First-principles data

Formula, Space group, System, Functional, Remark, Donor level (0/1+) above Ev [eV], Donor level (0/1+) below Ec [eV]
zinc-blende ZnS, F-43m, "interstitial H, net spin 0 μB at charge +1 and 1 μB at charge 0", r2SCAN, one charge is never the lowest (negative U); this method missed its lab check, 2.16, 0.55